- Ta2GaC MAX phase, Sn_Ga center, 1 of 8 replaced: DFT (r2SCAN) average DOS within approximately ±0.4 eV of the Fermi level 0.352 states/eV per atom
- TiMo2RuN4 [P-3m1, no. 164]: vdW-DF3-opt2 average DOS within approximately ±0.4 eV of the Fermi level 0.626 states/eV per atom